amorphous Ga-Zn oxide (Ga:Zn = 1:1), O atom (neighbours Ga at 1.81 Å (which has 3 O), Zn at 1.88 Å (4 O), Zn at 1.93 Å (5 O); 2.7 Å from the defect) at an O vacancy holding one H (charge 0; as H on metal; the missing O was bonded to 2 Ga and 1 Zn; nearest metals Zn at 1.8 Å, Ga at 1.9 Å, Zn at 2.5 Å, Ga at 2.8 Å and Ga at 3.3 Å) by r²SCAN (remark: a learned potential made the glass; this form is never the stable one in HSE06) → integrated s spin density within the atom's PAW sphere 0.005 electrons, p contribution to the atom's net spin in its projector augmented-wave (PAW) sphere 0.053 electrons
monoclinic HfO2 (P21/c), W migration by the interstitial mechanism, path: the lowest for long-range travel along one line, charge +2 by PBEsol (remark: a change of spin could lower the barrier; not checked against measurements) → migration energy ΔEm 3.18 eV
the gas-phase reaction B(NEt2)3 → BH(NEt2)2 + EtN=CHMe by r2SCAN-D4//PBE0-D3(BJ) (remark: not checked against measurements) → single-step barrier height in enthalpy at 298 K 263.8 kJ/mol
aqueous cleavage of the B-N bond of B(OH)2-NHB(NH2)2 (a cluster model of boron nitride) by OH⁻, 3 additional explicit H₂O, etchant at 1 mol L⁻¹, associative reaction path by ωB97M-V/SMD//B3LYP-D4 (remark: this method missed its lab check; the change with temperature is unreliable) → Gibbs free energy barrier at 80 °C (largest rise from the reactants or any preceding minimum) 74.3 kJ/mol, lg(k/s⁻¹) per bond from Eyring theory at 80 °C and c(etchant) = 1 mol/L 1.9
(10-10) 180° domain boundary of R3c LiNbO3, 180° X wall, εxx = εyy = +1%, z ∥ polar axis by HSE06 on r2SCAN+rVV10 geometries (remark: not checked against measurements; the cell's two walls differ) → σDW 199 mJ/m², Peierls barrier of the domain wall per unit area 18.2 mJ/m²
Mn on W's site beside a vacancy of S in free-standing monolayer 2H-WS2 by r2SCAN+rVV10 (remark: a lower bound, as the guest's own compounds aren't counted; not checked against measurements) → formation energy of the neutral defect (W-rich, Mn from α-Mn) 2.69 eV, formation energy of the neutral defect (S-rich, Mn from α-Mn) 1.42 eV
an O vacancy holding one H in amorphous Ga2O3, charge +1, with H bonded to Ga at 1.58 Å, Ga at 1.81 Å, and 2.23 Å from the nearest O by r²SCAN (remark: a learned potential made the glass; this method's wavenumbers just missed their lab check) → maximum harmonic vibrational wavenumber of H 1979 cm⁻¹, Bader charge of H -0.46 e
amorphous In-Ga-Zn-O (In:Ga:Zn = 2:2:1), Zn atom (bonded to 4 O; 3.05 Å from the defect) at interstitial H (charge -1; as H on metal; nearest metals Ga at 1.6 Å, Ga at 2.4 Å, Zn at 2.5 Å, Zn at 3.0 Å and In at 3.5 Å) by r²SCAN (remark: not checked against measurements; a learned potential made the glass; usually not the lowest form at this charge; includes a lasting rearrangement of the glass; without the cell's charged background, about 0.2 eV higher per unit of positive charge; with the core hole its sign may differ) → Zn 1s XPS binding energy shift (initial-state approximation) referenced to the mean of all Zn sites in the defect-free film -0.25 eV, Zn 1s binding energy shift without final-state effects, relative to the same atom in the absence of the defect -0.05 eV
TiO2 (rutile), (100) film strained 25% of the way to the lattice of SnO2, space group Pnn2 by r2SCAN+rVV10 (remark: not checked against measurements) → elastic strain energy relative to the stress-free state 20.8 meV per formula unit, ⟨σ∥⟩ (tension positive) 5.4 GPa, in-plane strain imposed via the basal lattice parameter (positive = tensile) 0.89 %, in-plane strain imposed via lattice parameter c (positive = tensile) 2.12 %
0.25 ML O(hcp)/Ru(0001)-(2×2), C atom (bonded to 3 H and C) of intact adsorbed acetic acid, surface coverage 0.99 nm⁻² by r2SCAN ΔSCF on r2SCAN+rVV10 geometries (remark: not checked against measurements) → carbon 1s binding energy shift excluding final-state relaxation (measured from C with 3 H and one C as bonded neighbours in AcOH vapour, aligned to the vacuum level by adding the adsorbate-free work function) 0.98 eV
COH* dissociation into OH* and C* on Pt(111) by RPBE//rev-vdW-DF2 (remark: not checked against measurements) → reaction energy for separately adsorbed reactants and products 1.55 eV
ring-C5 adsorbed on Ir(111), ring-C5: a ring of bare carbon atoms by r2SCAN+rVV10//rev-vdW-DF2 (remark: the same calculation in rev-vdW-DF2 missed its lab check) → formation energy relative to CH4(g) and H2(g) 10.96 eV
alpha-quartz germanium dioxide (P3_121), missing Ge atom (V_{Ge}), charge -1, spin 1/2, about C1 symmetry, nucleus: O with 1 Ge at 1.77 Å, with the most spin by PBEsol on HSE06 geometries (remark: this charge is never the stable one; another electronic state than HSE06's) → ¹⁷O Fermi contact term -13.3 MHz, ¹⁷O axial hyperfine parameter b with A∥ = a + 2b 55.8 MHz, oxygen-17 quadrupole coupling constant (QCC) 12.3 MHz, atomic spin population (Voronoi partitioning) 0.782 electrons
amorphous In-Ga-Zn-O (In:Ga:Zn = 1:1:2), O atom (bonded to 1 Ga and 2 Zn at 1.80 to 1.94 Å), sample 1, generated by quenching, no defect introduced by r²SCAN (remark: such values missed their lab check; a learned potential made the glass) → NQCC C_Q for ¹⁷O 4.63 MHz, electric field gradient asymmetry parameter 0.27
the gas-phase silylation SiH3Cl + SiH4 → Si2H6 + HCl by transition-state theory with Eckart tunneling on r2SCAN-D4//ωB97X-D3(BJ) (remark: not checked against measurements) → log10 rate constant (cm3 molecule-1 s-1, 100 °C, high-P limit) -42.9, log10 rate constant (cm3 molecule-1 s-1, 200 °C, high-P limit) -36.4, log10 rate constant (cm3 molecule-1 s-1, 300 °C, high-P limit) -32.1, log10 rate constant (cm3 molecule-1 s-1, 400 °C, high-P limit) -29.0
amorphous In-Ga-Zn-O (In:Ga:Zn = 1:2:1), O atom (bonded to 2 Ga and 1 Zn; to 1 In, 2 Ga and 1 Zn without the defect; 3.70 Å from the defect) at an O vacancy holding one H (charge -1; as H on metal; the missing O was bonded to 1 In, 1 Ga and 1 Zn; nearest metals In at 2.0 Å, Zn at 2.1 Å, Ga at 2.6 Å, Ga at 3.2 Å and Zn at 3.5 Å) by r²SCAN (remark: such values missed their lab check; a learned potential made the glass; metals trap two of the electrons, and in HSE06 such forms are almost never as stable as charge +1; includes a lasting rearrangement of the glass) → NQCC C_Q for ¹⁷O 4.46 MHz, electric field gradient asymmetry parameter 0.67
gas-phase dissociation AlMe(OH) → AlMe + OH by ωB97M-V//ωB97X-D3(BJ) (remark: not checked against measurements) → ΔE_diss(0 K) 3.83 eV
gaseous ZrCl2(OH), name: dichloro(hydroxo)zirconium by CCSD(T)//ωB97X-D3(BJ) (remark: not checked against measurements) → vertical IP 7.62 eV, IP_ad 7.43 eV, E(neutral) − E(anion) with both at the neutral equilibrium geometry 0.97 eV, adiabatic electron affinity (AEA) 1.09 eV, VDE (anion) 1.35 eV
HfPdGe (P21/m), r2SCAN structure, axes b < a < c by PBEsol + Boltzmann transport with a constant mean free path (remark: the same calculation in r2SCAN missed its lab check; so anisotropic that a polycrystal's value can lie far from the mean) → directionally averaged low-field Hall coefficient R0 at T = 295 K 8.15 ×10⁻¹⁰ m³/C
bare W(110), MoCl5 adsorbed on a full inhibitor layer of CF3COOH (bound by CF3COOH → C2OF3* + O* + ½ H2; 3.4 per nm²), less one molecule per cell,, 1.48 nm² cell, gas at 10 Pa by transition-state theory on optB88-vdW//r2SCAN+rVV10 (remark: not checked against measurements; with estimated vibrations) → log10(equilibrium coverage) of the molecularly adsorbed species at 400 °C, as a fraction of sites and with reactions neglected 0.0
gas-phase dissociative electron attachment e⁻ + Si(SiMe3)Cl2 → SiCl2⁻ + SiMe3 by ωB97M-V//ωB97X-D3(BJ) (remark: not checked against measurements) → thermochemical onset at 0 K 0.61 eV
Ti(NMe2)4 adsorbed on Mo(110), with half a layer of O in threefold hollows (2×1), coverage 0.89 per nm², reacted: split into TiC6H18N3 (on Mo and O) and C2H6N (on Mo), 1 Ti-N bond opened by vdW-DF2 (remark: not checked against measurements; other products may be lower) → reactive adsorption energy from the gas (negative if exothermic) -1.64 eV
anatase titanium dioxide, defect pair of an Al-for-Ti substitution and an interstitial H atom (Al_{Ti}–H_{i}), q = 0 by r²SCAN (remark: such values missed their lab check, which had only other elements) → ΔEB(Ti 2p) w.r.t. perfect bulk (initial-state approx., 1 atom, 2.7 Å from defect center) 0.03 eV, ΔEB(Ti 2p) w.r.t. perfect bulk (initial-state approx., 1 atom, 3.1 Å from defect center) -0.09 eV, ΔEB(Ti 2p) w.r.t. perfect bulk (initial-state approx., 1 atom, 3.6 Å from defect center) 0.00 eV
e + RhI(CO)3 → I + Rh(CO)3+ + 2e (dissociative ionization, gas phase) by PBE0-D3(BJ)//ωB97X-D3(BJ) (remark: not checked against measurements) → thermochemical onset at 0 K 10.24 eV